Computed values

- Ti2SSeTe2 (R3m): GGA-PBEsol (remark: doubtful: it includes the strain energy of another functional's geometry) ΔH_f -0.87 eV per atom
- Ti3Bi (Pm-3n): DFT-LDA ΔH_f -0.20 eV per atom
- Hf2Ti2CN3 (P4mm): HSE ΔH_f -1.62 eV per atom
- In2GaAlSb2AsP (Cm): SevenNet-l3i5 (machine-learned potential) ΔH_f -0.23 eV per atom